Relaxed structures from a DFT study of SiH3SiHSiH3 adsorbed on Si-terminated tetragonal WSi2(112) precovered with 14.5 Si per nm²

They can include metastable forms and reference structures, such as a clean host or a free molecule. Learned potentials proposed many of the starting structures, and made any amorphous part.

A slab (H7Si81W24), relaxed in rev-vdW-DF2 with the first 48 atoms held:
112
Lattice="12.8777 0 0 -3.2607 9.6582 0 0 0 30" pbc="T T F"
Si 3.079 3.092 6
Si 9.518 3.092 6
Si -0.154 6.311 6
Si 6.285 6.311 6
Si 3.051 9.531 6
Si 9.49 9.531 6
Si 5.51 2.3 6.67
Si 11.949 2.3 6.67
Si 2.276 5.519 6.67
Si 8.715 5.519 6.67
Si -0.957 8.739 6.67
Si 5.482 8.739 6.67
W 1.479 1.485 7.321
W 7.918 1.485 7.321
W 4.685 4.705 7.321
W 11.124 4.705 7.321
W 1.451 7.924 7.321
W 7.89 7.924 7.321
Si 3.887 0.671 7.973
Si 10.326 0.671 7.973
Si 0.654 3.89 7.973
Si 7.093 3.89 7.973
Si 3.86 7.109 7.973
Si 10.299 7.109 7.973
Si 3.085 3.098 8.643
Si 9.524 3.098 8.643
Si -0.148 6.317 8.643
Si 6.29 6.317 8.643
Si 3.057 9.537 8.643
Si 9.496 9.537 8.643
W 5.493 2.283 9.294
W 11.932 2.283 9.294
W 2.26 5.503 9.294
W 8.699 5.503 9.294
W -0.973 8.722 9.294
W 5.465 8.722 9.294
Si 1.462 1.468 9.946
Si 7.901 1.468 9.946
Si 4.668 4.688 9.946
Si 11.107 4.688 9.946
Si 1.435 7.907 9.946
Si 7.874 7.907 9.946
Si 3.893 0.676 10.616
Si 10.332 0.676 10.616
Si 0.66 3.896 10.616
Si 7.099 3.896 10.616
Si 3.866 7.115 10.616
Si 10.304 7.115 10.616
W 9.495 9.53 11.25
W 3.087 3.096 11.322
W 9.513 3.089 11.265
W -0.163 6.322 11.297
W 6.286 6.319 11.329
W 3.05 9.512 11.291
Si 5.505 2.266 11.885
Si 11.917 2.28 11.901
Si 2.256 5.502 11.918
Si 8.715 5.51 11.898
Si -1.004 8.722 11.92
Si 5.47 8.713 11.909
Si 1.463 1.468 12.623
Si 7.953 8.001 12.552
Si 7.925 1.461 12.673
Si 4.664 4.69 12.653
Si 11.106 4.696 12.667
Si 1.423 7.936 12.697
W 3.908 0.709 13.231
W 10.356 0.698 13.237
W 0.643 3.897 13.18
W 7.121 3.873 13.179
W 3.84 7.115 13.318
W 10.305 7.118 13.313
Si 9.541 3.123 13.849
Si 6.312 6.21 13.918
Si -0.198 6.327 13.89
Si 3.026 9.542 13.903
Si 2.947 3.021 13.999
Si -0.516 1.9 14.418
Si 5.409 2.534 14.473
Si 8.7 5.467 14.489
Si 2.071 5.662 14.51
Si 5.414 9.013 14.475
Si -1.192 9.052 14.513
Si 8.64 8.646 14.843
Si -0.432 4.141 15.646
Si 4.769 6.07 15.723
Si 4.594 0.425 15.79
Si 9.585 1.498 15.79
Si 7.664 3.231 15.774
Si 10.831 6.01 15.777
Si 3.357 8.023 15.983
Si 3.85 3.889 16.147
Si 7.108 7.175 16.091
Si 0.149 0.549 16.262
Si 1.687 4.826 16.704
Si -0.56 7.608 16.771
Si 2.373 0.197 16.934
Si 5.569 2.362 16.929
Si 8.601 5.343 16.892
Si 5.464 8.949 16.863
Si 11.56 2.308 16.997
Si 1.673 7.076 17.376
H 5.073 6.272 18.871
Si 2.317 7.763 19.53
H 2.694 9.217 19.51
Si 4.153 6.389 20.046
H 3.631 5.025 20.368
H -0.623 8.314 20.62
H 0.02 5.972 20.719
Si 0.49 7.372 20.948
H 4.923 6.904 21.218
H 0.853 7.529 22.388

A slab (H7Si81W24), relaxed in rev-vdW-DF2 with the first 48 atoms held:
112
Lattice="12.8777 0 0 -3.2607 9.6582 0 0 0 30" pbc="T T F"
Si 3.079 3.092 6
Si 9.518 3.092 6
Si -0.154 6.311 6
Si 6.285 6.311 6
Si 3.051 9.531 6
Si 9.49 9.531 6
Si 5.51 2.3 6.67
Si 11.949 2.3 6.67
Si 2.276 5.519 6.67
Si 8.715 5.519 6.67
Si -0.957 8.739 6.67
Si 5.482 8.739 6.67
W 1.479 1.485 7.321
W 7.918 1.485 7.321
W 4.685 4.705 7.321
W 11.124 4.705 7.321
W 1.451 7.924 7.321
W 7.89 7.924 7.321
Si 3.887 0.671 7.973
Si 10.326 0.671 7.973
Si 0.654 3.89 7.973
Si 7.093 3.89 7.973
Si 3.86 7.109 7.973
Si 10.299 7.109 7.973
Si 3.085 3.098 8.643
Si 9.524 3.098 8.643
Si -0.148 6.317 8.643
Si 6.29 6.317 8.643
Si 3.057 9.537 8.643
Si 9.496 9.537 8.643
W 5.493 2.283 9.294
W 11.932 2.283 9.294
W 2.26 5.503 9.294
W 8.699 5.503 9.294
W -0.973 8.722 9.294
W 5.465 8.722 9.294
Si 1.462 1.468 9.946
Si 7.901 1.468 9.946
Si 4.668 4.688 9.946
Si 11.107 4.688 9.946
Si 1.435 7.907 9.946
Si 7.874 7.907 9.946
Si 3.893 0.676 10.616
Si 10.332 0.676 10.616
Si 0.66 3.896 10.616
Si 7.099 3.896 10.616
Si 3.866 7.115 10.616
Si 10.304 7.115 10.616
W 9.487 9.535 11.24
W 3.088 3.091 11.33
W 9.515 3.084 11.26
W -0.161 6.324 11.286
W 6.282 6.315 11.334
W 3.041 9.515 11.308
Si 5.506 2.255 11.893
Si 11.922 2.284 11.906
Si 2.263 5.498 11.924
Si 8.713 5.504 11.888
Si -1.028 8.744 11.925
Si 5.468 8.712 11.919
Si 1.441 1.472 12.58
Si 4.693 4.71 12.63
Si 11.101 4.684 12.649
Si 7.947 8.001 12.558
Si 7.926 1.459 12.676
Si 1.428 7.932 12.675
W 10.355 0.702 13.233
W 0.648 3.92 13.211
W 7.137 3.866 13.19
W 3.863 0.698 13.275
W 3.844 7.115 13.316
W 10.307 7.098 13.258
Si 9.561 3.121 13.847
Si -0.222 6.278 13.822
Si 6.336 6.231 13.934
Si 3.006 9.506 13.934
Si 2.963 3.06 13.968
Si -0.51 1.85 14.426
Si 5.441 2.55 14.483
Si 8.703 5.506 14.484
Si -0.982 8.676 14.526
Si 5.372 9.068 14.489
Si 2.009 5.82 14.593
Si 8.789 8.723 14.786
Si 2.683 1.294 15.632
Si -0.532 4.079 15.628
Si 4.796 5.989 15.705
Si 9.665 1.46 15.794
Si 7.77 3.275 15.789
Si 10.819 6.018 15.811
Si 4.902 0.395 16.002
Si 3.84 3.824 16.144
Si 7.195 7.232 16.052
Si 3.484 7.915 16.07
Si 0.424 0.594 16.201
Si -0.644 7.788 16.714
Si 1.588 4.565 16.756
Si 5.691 2.475 16.946
Si 8.639 5.382 16.912
Si 1.529 6.85 16.923
Si 5.55 8.953 16.89
Si 11.668 2.214 17.016
H 2.32 1.969 18.701
Si -1.443 8.45 18.821
H 9.933 8.467 18.824
H -1.038 5.362 19.492
H 4.2 0.708 19.582
Si 2.71 0.823 19.585
Si -0.724 6.658 20.173
H 0.756 6.741 20.367
H 2.25 1.118 20.977
H -1.389 6.678 21.512

A slab (H7Si81W24), relaxed in rev-vdW-DF2 with the first 48 atoms held:
112
Lattice="12.8777 0 0 -3.2607 9.6582 0 0 0 30" pbc="T T F"
Si 3.079 3.092 6
Si 9.518 3.092 6
Si -0.154 6.311 6
Si 6.285 6.311 6
Si 3.051 9.531 6
Si 9.49 9.531 6
Si 5.51 2.3 6.67
Si 11.949 2.3 6.67
Si 2.276 5.519 6.67
Si 8.715 5.519 6.67
Si -0.957 8.739 6.67
Si 5.482 8.739 6.67
W 1.479 1.485 7.321
W 7.918 1.485 7.321
W 4.685 4.705 7.321
W 11.124 4.705 7.321
W 1.451 7.924 7.321
W 7.89 7.924 7.321
Si 3.887 0.671 7.973
Si 10.326 0.671 7.973
Si 0.654 3.89 7.973
Si 7.093 3.89 7.973
Si 3.86 7.109 7.973
Si 10.299 7.109 7.973
Si 3.085 3.098 8.643
Si 9.524 3.098 8.643
Si -0.148 6.317 8.643
Si 6.29 6.317 8.643
Si 3.057 9.537 8.643
Si 9.496 9.537 8.643
W 5.493 2.283 9.294
W 11.932 2.283 9.294
W 2.26 5.503 9.294
W 8.699 5.503 9.294
W -0.973 8.722 9.294
W 5.465 8.722 9.294
Si 1.462 1.468 9.946
Si 7.901 1.468 9.946
Si 4.668 4.688 9.946
Si 11.107 4.688 9.946
Si 1.435 7.907 9.946
Si 7.874 7.907 9.946
Si 3.893 0.676 10.616
Si 10.332 0.676 10.616
Si 0.66 3.896 10.616
Si 7.099 3.896 10.616
Si 3.866 7.115 10.616
Si 10.304 7.115 10.616
W 9.491 9.532 11.228
W 3.081 3.087 11.325
W 9.515 3.08 11.258
W -0.154 6.326 11.277
W 6.285 6.319 11.324
W 3.04 9.521 11.32
Si 5.506 2.259 11.904
Si 11.926 2.279 11.907
Si 2.258 5.503 11.912
Si 8.721 5.503 11.883
Si -1.024 8.748 11.935
Si 5.471 8.719 11.915
Si 1.44 1.464 12.619
Si 4.691 4.71 12.636
Si 11.106 4.678 12.65
Si 7.958 7.995 12.56
Si 7.918 1.462 12.704
Si 1.426 7.932 12.707
W 10.369 0.702 13.222
W 0.646 3.912 13.184
W 7.143 3.885 13.189
W 10.321 7.095 13.221
W 3.87 0.707 13.3
W 3.862 7.117 13.313
Si 9.573 3.118 13.85
Si -0.189 6.269 13.829
Si 6.366 6.258 13.914
Si 2.967 3.159 13.987
Si 3.011 9.536 13.967
Si -0.513 1.867 14.454
Si 5.388 2.652 14.483
Si 8.746 5.511 14.478
Si 2.125 5.663 14.532
Si -0.874 8.586 14.53
Si 5.398 9.05 14.479
Si 8.887 8.8 14.723
Si 2.639 1.389 15.611
Si -0.347 4.249 15.695
Si 4.87 5.949 15.701
Si 9.713 1.478 15.807
Si 7.784 3.292 15.795
Si -2.05 6.096 15.811
Si 7.27 7.255 16.002
Si 3.616 7.86 16.042
Si 4.767 0.453 16.07
Si 0.538 0.473 16.342
Si 3.699 3.926 16.312
Si 1.614 5.29 16.811
Si 11.799 2.24 16.904
Si 5.64 2.535 16.899
Si 8.659 5.398 16.905
Si -1.044 8.101 16.863
Si 5.646 8.946 16.881
Si 1.453 7.815 17.148
H 4.775 6.288 18.734
H 7.4 1.067 19.128
Si 2.218 8.146 19.364
Si 3.809 6.478 19.863
Si 6.295 0.595 20.018
H 5.205 1.618 20.027
H 3.133 5.171 20.126
H 1.029 7.876 20.245
H 4.589 6.871 21.078
H 6.834 0.462 21.407

A slab (H7Si81W24), relaxed in rev-vdW-DF2 with the first 48 atoms held:
112
Lattice="12.8777 0 0 -3.2607 9.6582 0 0 0 30" pbc="T T F"
Si 3.079 3.092 6
Si 9.518 3.092 6
Si -0.154 6.311 6
Si 6.285 6.311 6
Si 3.051 9.531 6
Si 9.49 9.531 6
Si 5.51 2.3 6.67
Si 11.949 2.3 6.67
Si 2.276 5.519 6.67
Si 8.715 5.519 6.67
Si -0.957 8.739 6.67
Si 5.482 8.739 6.67
W 1.479 1.485 7.321
W 7.918 1.485 7.321
W 4.685 4.705 7.321
W 11.124 4.705 7.321
W 1.451 7.924 7.321
W 7.89 7.924 7.321
Si 3.887 0.671 7.973
Si 10.326 0.671 7.973
Si 0.654 3.89 7.973
Si 7.093 3.89 7.973
Si 3.86 7.109 7.973
Si 10.299 7.109 7.973
Si 3.085 3.098 8.643
Si 9.524 3.098 8.643
Si -0.148 6.317 8.643
Si 6.29 6.317 8.643
Si 3.057 9.537 8.643
Si 9.496 9.537 8.643
W 5.493 2.283 9.294
W 11.932 2.283 9.294
W 2.26 5.503 9.294
W 8.699 5.503 9.294
W -0.973 8.722 9.294
W 5.465 8.722 9.294
Si 1.462 1.468 9.946
Si 7.901 1.468 9.946
Si 4.668 4.688 9.946
Si 11.107 4.688 9.946
Si 1.435 7.907 9.946
Si 7.874 7.907 9.946
Si 3.893 0.676 10.616
Si 10.332 0.676 10.616
Si 0.66 3.896 10.616
Si 7.099 3.896 10.616
Si 3.866 7.115 10.616
Si 10.304 7.115 10.616
W 9.487 9.535 11.24
W 3.087 3.091 11.33
W 9.515 3.084 11.26
W -0.161 6.324 11.286
W 6.283 6.315 11.334
W 3.041 9.515 11.308
Si 5.506 2.256 11.893
Si 11.922 2.284 11.906
Si 2.262 5.498 11.924
Si 8.713 5.504 11.888
Si -1.028 8.745 11.925
Si 5.468 8.712 11.919
Si 1.441 1.472 12.58
Si 4.693 4.71 12.63
Si 11.101 4.684 12.649
Si 7.947 8.001 12.558
Si 7.926 1.459 12.676
Si 1.428 7.932 12.675
W 10.355 0.702 13.233
W 0.648 3.92 13.211
W 7.137 3.866 13.19
W 3.863 0.698 13.275
W 3.844 7.115 13.316
W 10.307 7.098 13.258
Si 9.561 3.121 13.847
Si -0.222 6.278 13.822
Si 6.335 6.231 13.934
Si 3.006 9.506 13.934
Si 2.963 3.06 13.968
Si -0.51 1.85 14.426
Si 5.441 2.55 14.483
Si 8.703 5.506 14.484
Si -0.981 8.675 14.526
Si 5.372 9.068 14.489
Si 2.009 5.821 14.593
Si 8.789 8.723 14.786
Si 2.683 1.294 15.632
Si -0.532 4.08 15.628
Si 4.795 5.989 15.705
Si 9.664 1.46 15.794
Si 7.77 3.275 15.789
Si 10.819 6.018 15.811
Si 4.902 0.395 16.001
Si 3.84 3.824 16.144
Si 7.195 7.232 16.052
Si 3.483 7.915 16.07
Si 0.424 0.594 16.201
Si -0.645 7.789 16.715
Si 1.588 4.566 16.755
Si 5.691 2.476 16.946
Si 8.639 5.381 16.912
Si 1.528 6.85 16.925
Si 5.55 8.953 16.89
Si 11.667 2.214 17.016
H 2.325 1.973 18.689
Si -1.444 8.456 18.821
H 9.932 8.474 18.823
H -1.038 5.37 19.504
H 4.201 0.712 19.581
Si 2.71 0.831 19.579
Si -0.73 6.668 20.182
H 0.749 6.754 20.384
H 2.248 1.132 20.968
H -1.404 6.693 21.516

A slab (H7Si81W24), relaxed in rev-vdW-DF2 with the first 48 atoms held:
112
Lattice="12.8777 0 0 -3.2607 9.6582 0 0 0 30" pbc="T T F"
Si 3.079 3.092 6
Si 9.518 3.092 6
Si -0.154 6.311 6
Si 6.285 6.311 6
Si 3.051 9.531 6
Si 9.49 9.531 6
Si 5.51 2.3 6.67
Si 11.949 2.3 6.67
Si 2.276 5.519 6.67
Si 8.715 5.519 6.67
Si -0.957 8.739 6.67
Si 5.482 8.739 6.67
W 1.479 1.485 7.321
W 7.918 1.485 7.321
W 4.685 4.705 7.321
W 11.124 4.705 7.321
W 1.451 7.924 7.321
W 7.89 7.924 7.321
Si 3.887 0.671 7.973
Si 10.326 0.671 7.973
Si 0.654 3.89 7.973
Si 7.093 3.89 7.973
Si 3.86 7.109 7.973
Si 10.299 7.109 7.973
Si 3.085 3.098 8.643
Si 9.524 3.098 8.643
Si -0.148 6.317 8.643
Si 6.29 6.317 8.643
Si 3.057 9.537 8.643
Si 9.496 9.537 8.643
W 5.493 2.283 9.294
W 11.932 2.283 9.294
W 2.26 5.503 9.294
W 8.699 5.503 9.294
W -0.973 8.722 9.294
W 5.465 8.722 9.294
Si 1.462 1.468 9.946
Si 7.901 1.468 9.946
Si 4.668 4.688 9.946
Si 11.107 4.688 9.946
Si 1.435 7.907 9.946
Si 7.874 7.907 9.946
Si 3.893 0.676 10.616
Si 10.332 0.676 10.616
Si 0.66 3.896 10.616
Si 7.099 3.896 10.616
Si 3.866 7.115 10.616
Si 10.304 7.115 10.616
W 9.487 9.535 11.24
W 3.087 3.09 11.33
W 9.516 3.084 11.26
W -0.162 6.324 11.288
W 6.283 6.316 11.335
W 3.04 9.515 11.307
Si 5.506 2.255 11.892
Si 11.923 2.283 11.908
Si 2.261 5.498 11.924
Si 8.713 5.505 11.887
Si -1.028 8.745 11.927
Si 5.468 8.712 11.919
Si 1.441 1.472 12.581
Si 4.692 4.71 12.628
Si 11.101 4.685 12.649
Si 7.948 8.001 12.56
Si 7.926 1.459 12.675
Si 1.427 7.933 12.674
W 10.357 0.702 13.235
W 0.648 3.918 13.214
W 7.137 3.866 13.184
W 3.863 0.698 13.276
W 3.842 7.114 13.311
W 10.307 7.1 13.262
Si 9.562 3.119 13.845
Si -0.223 6.278 13.825
Si 6.335 6.229 13.933
Si 3.007 9.507 13.93
Si 2.966 3.062 13.965
Si -0.514 1.848 14.439
Si 5.44 2.555 14.479
Si 8.707 5.5 14.481
Si -0.98 8.674 14.538
Si 5.369 9.068 14.487
Si 2.009 5.82 14.59
Si 8.793 8.729 14.788
Si 2.689 1.298 15.633
Si -0.533 4.087 15.629
Si 4.788 5.992 15.698
Si 9.661 1.454 15.793
Si 7.774 3.272 15.781
Si 10.81 6.024 15.822
Si 4.912 0.403 15.996
Si 7.187 7.228 16.047
Si 3.841 3.826 16.142
Si 3.474 7.919 16.064
Si 0.433 0.593 16.225
Si -0.661 7.794 16.738
Si 1.589 4.569 16.756
Si 5.699 2.482 16.938
Si 8.628 5.371 16.907
Si 1.516 6.853 16.914
Si 5.541 8.949 16.887
Si 11.664 2.222 17.01
H 8.435 8.457 18.166
H 2.403 2.074 18.617
Si -1.29 8.559 18.88
H 4.387 0.926 19.429
Si 9.285 8.535 19.392
Si 2.895 0.967 19.501
H -0.638 7.548 19.791
H 12.196 0.135 20.122
H 8.967 7.364 20.266
H 2.489 1.278 20.907
